Computed values

With r2SCAN+rVV10, we obtain for Sc2NCl2 (space group R-3m) a calculated density of 3.41 g/cm^3, an energy relative to the most stable decomposition products of -42 meV per atom, a cohesive energy per atom of 5.51 eV per atom and a DOS at E$_{F}$ of 0.28 per eV per atom. With r2SCAN+rVV10, we obtain for La$_{3}$AlBr$_{3}$ (space group Pm$\bar{3}$m) a calculated density of 4.89 g/cm^3, an energy relative to the most stable decomposition products of 2 meV per atom, a cohesive energy per atom of 4.48 eV per atom and a DOS at E$_{F}$ of 0.22 per eV per atom. Calculations on La4O5S (space group P-3m1) with DFT-r2SCAN yield a calculated density of 6.14 g/cm^3, an energy relative to the most stable decomposition products of 5 meV per atom and a cohesive energy per atom of 6.85 eV per atom. With DFT-r2SCAN, we obtain for ordered Cs$_{0.5}$Rb$_{0.5}$ClF (space group I4mm) a calculated density of 3.37 g/cm^3, an energy relative to the most stable decomposition products of 8 meV per atom and a cohesive energy per atom of 2.96 eV per atom. With DFT-r2SCAN, we obtain for SrTa$_{2}$N$_{4}$ (space group Cmcm) a calculated density of 9.57 g/cm^3, an energy relative to the most stable decomposition products of 3 meV per atom and a cohesive energy per atom of 6.57 eV per atom. With DFT-r2SCAN, we obtain for CsRb$_{2}$ (space group I4/mmm) a calculated density of 1.62 g/cm^3 and a cohesive energy per atom of 0.73 eV per atom. With DFT-PBEsol, we obtain for Sr$_{2}$Au$_{9}$ (space group Pmmm) a calculated density of 13.64 g/cm^3 and a DOS at E$_{F}$ of 0.28 per eV per atom. Calculations on Li$_{2}$CdOCl$_{2}$ (space group Cmc2$_{1}$) with DFT-r2SCAN yield a calculated density of 3.21 g/cm^3, an energy relative to the most stable decomposition products of 45 meV per atom and a cohesive energy per atom of 3.36 eV per atom. With DFT (LDA), we obtain for TiNb$_{2}$MoN$_{4}$ (space group P$\bar{6}$m2) a calculated density of 8.01 g/cm^3 and a DOS at E$_{F}$ of 0.36 per eV per atom. With DFT-PBEsol, we obtain for Sr$_{2}$Mg$_{3}$PdZn$_{4}$ (space group Pmm2) a calculated density of 4.67 g/cm^3 and a DOS at E$_{F}$ of 0.57 per eV per atom. Calculations on ThAgTl (space group P6$_{3}$mc) with DFT-PBEsol yield a calculated density of 12.17 g/cm^3 and a DOS at E$_{F}$ of 0.49 per eV per atom. With DFT-r2SCAN, we obtain for NiSi$_{2}$P$_{3}$ (space group Cmc2$_{1}$) a calculated density of 3.35 g/cm^3, an energy relative to the most stable decomposition products of 52 meV per atom, a cohesive energy per atom of 4.29 eV per atom and a DOS at E$_{F}$ of 0.40 per eV per atom.